* Eu1 Rh1 Si1 [P4/nmm]: HSE06 (remark: doubtful: it relaxed to a cell whose proportions differ from the given one's by over 8%) B_0 40 GPa
* Al5P3As2 [Cm]: r2SCAN theoretical VBM–CBM gap 1.80 eV
* ordered GaGeTe₀.₇₅S₀.₂₅ [Pm]: r2SCAN+rVV10 Hill shear modulus 21.68 GPa, Hill Young's modulus E_H 53.32 GPa, maximum phonon frequency at Γ (simulation cell) 303.5 1/cm, mixing energy relative to GaGeTe and GaGeS in the R3̄m structure 9.016 meV per atom, Poisson's ratio (Voigt–Reuss–Hill average) 0.229
* Ca1 O6 Pb2 Pt1 [Cmmm], at 7.5 GPa: PBEsol theoretical VBM–CBM gap 0.00 eV
* Ga1 P1 S2 Se2 [P1]: r2SCAN+D3(BJ)-ATM theoretical lowest direct bandgap 2.652 eV
* Sr2Au [I4/mcm]: LDA (VWN) density of states N(E) averaged over approximately E_F ± 0.2 eV 0.857 states/eV per atom
* Co1 Ir1 La1 V2 [Cmcm], on the lattice of LaTi2CoIr: PBEsol density of states N(E) averaged over approximately E_F ± 0.2 eV 0.822 states/eV per atom
* S1 Se1 Si1 [Ima2]: PET-OMAD-S+D3(BJ) (machine-learned potential) (remark: doubtful: it relaxed to a cell whose proportions differ from the given one's by over 8%) lowest Γ-point phonon frequency excluding acoustic modes (imaginary reported as negative) 65.21 1/cm
* Pd7 Ti1 [Fm3̄m]: GFN1-xTB (tight binding) atomic volume 15.5 A^3/atom
* LiHfPtTl [F-43m]: LDA CBM effective mass 1.28 m_0
* Cd5S2SeTe2 [C2/m]: SOGGA density of states N(E) averaged over approximately E_F ± 0.2 eV 0.172 states/eV per atom
* WMo2Ta [P4/mmm]: r2SCAN B_0 269 GPa
* Al2 Fe9 Zn1 [P3̄m1]: r2SCAN+rVV10 E_form -0.11 eV/atom
* Cu2HgSiSSe3 [Cm]: r2SCAN density 5.990 g/cm^3, mean nearest-neighbour distance 2.301 Å, unit-cell parameter a 8.023 Å, lattice constant b 8.051 Å, cell length c 6.668 Å, interaxial angle β in the conventional cell 126.5 deg
* O4 Rb4 Rh1 [C2/m]: r2SCAN average nearest-neighbor distance at the 4-coordinate Rh site 1.914 Å
* Cs3Bi3SeS5 [Cm]: PET-OMAD-S (machine-learned potential) B_0 36 GPa
* In2 S1 Te2 [I4₁md]: r2SCAN+D3(BJ) E_form -0.45 eV/atom
* Ca2 Pd3 Sb1 [R3̄m]: r2SCAN+D3(BJ) density of states N(E) averaged over approximately E_F ± 0.2 eV 0.460 states/eV per atom
* Ac1 K2 Sc1 Se4 [P2/m]: DSH theoretical lowest direct bandgap 3.428 eV
* ordered TiPTe₀.₅Se₀.₅ [Imm2]: PET-OMat-S (machine-learned potential) E_form -0.77 eV/atom
* Cr1 Ir6 Mo2 Zn3 [Cmmm]: HSE06 E_form -0.22 eV/atom
* Ga1 Sn2 Zr1 [I4/mmm]: HSEsol (remark: without LO-TO splitting) highest optical phonon frequency at Γ 157 1/cm
* Ag1 F2 Li1 [R3̄m]: HSE06 theoretical VBM–CBM gap 3.40 eV
* Au1 I4 K5 [C2/m]: PBEsol ε_∞ (isotropic average) 3.135, polarization-averaged long-wavelength refractive index 1.770